zinc blende CoN, [110] axis strained uniaxially by -4.5% | HSE06 | minimum optical phonon frequency ω_min at the Γ point (imaginary modes negative) 643.5 cm⁻¹
trigonal CsGeSbBr6 (P312), using the CsSnSbBr6 cell parameters | MS2 | calculated electronic band gap 2.71 eV
hexagonal ordered InGa0.5Al0.5O3 (P-6m2), under 5 GPa | PBEsol | mean atomic volume 11.0 Å^3/atom
rhombohedral Ba2CuO2F (R-3m), under biaxial strain of +1% in the (0001) plane | TASK | calculated direct band gap 3.139 eV
CoPS (Pmn21) | MS-PBEl | calculated direct band gap 1.331 eV
rhombohedral CsNa2BiF6 (R3) | PBEsol (remark: without LO-TO splitting) | top zone-centre optical mode 411 cm⁻¹
Ag2In2Te3Se (C2) | SevenNet-0 (machine-learned potential) | enthalpy of formation -0.34 eV per atom
orthorhombic HfTa2AlC4 (Pmmm) | r2SCAN | total EPC strength λ 0.573 | electron mean free path (EMFP) at 300 K 6.920 nm
tetragonal ordered Si0.5Sn0.5 (P-4m2) | optPBE-vdW | enthalpy of formation 0.17 eV per atom
LiScPtSi (F-43m) | SevenNet-l3i5 (machine-learned potential) | elastic stiffness c11 113.1 GPa | elastic stiffness c12 113.9 GPa | elastic stiffness c44 58.37 GPa
orthorhombic VH (Cccm) | r2SCAN | enthalpy of formation -0.24 eV per atom
trigonal ordered In0.25Ga0.5Al0.25Sb (P3m1) | r2SCAN | minimum optical phonon frequency ω_min at the Γ point (imaginary modes negative) 32.79 cm⁻¹
tetragonal NaHgSbSe4 (I-4) | MACE-MPA-0 (machine-learned potential) (remark: doubtful: it relaxed to a cell whose proportions differ from the given one's by over 8%) | bulk modulus K 12 GPa
trigonal LiYTe2 (P-3m1) | AM05 | calculated direct band gap 1.589 eV
As2OS2 (P1) | rVV10 | enthalpy of formation -0.56 eV per atom
tetragonal ordered Ba0.8Sr0.2O (I4/m) | r2SCAN | mean atomic volume 20.5 Å^3/atom
orthorhombic SnCl3Br (Pmn2_1), under 1.5 GPa | rVV10 | mean atomic volume 28.4 Å^3/atom
rhombohedral CsRb2PF6 (R3) | mBEEF | electron effective mass m* 1.48 m_e
orthorhombic ZrGeO4 (Cmmm) | AM05 | enthalpy of formation -2.41 eV per atom
cubic La2ZnSi (Fm-3m) | PBEsol | bulk modulus K 62 GPa
tetragonal FePb2 (P4_2/mnm) | PBEsol (remark: not the ground state) | elastic stiffness c13 10.16 GPa | elastic stiffness c33 58.85 GPa | elastic stiffness c44 35.48 GPa | largest on-site spin moment 1.302 μB | Poisson's ratio (Voigt–Reuss–Hill average) 0.118 | aggregate compressional wave velocity VP 2.688 km s⁻¹
Sr2CaTe3 (P-3m1) | LDA (remark: doubtful: it includes the strain energy of another functional's geometry) | enthalpy of formation -1.72 eV per atom
monoclinic CsRb2InBr2Cl2 (P2/m) | PBEsol (remark: doubtful) | directionally averaged hole effective mass (harmonic mean) 1.898 m_e
hexagonal SnCdSeTe (P6_3mc) | BEEF-vdW | enthalpy of formation -0.33 eV per atom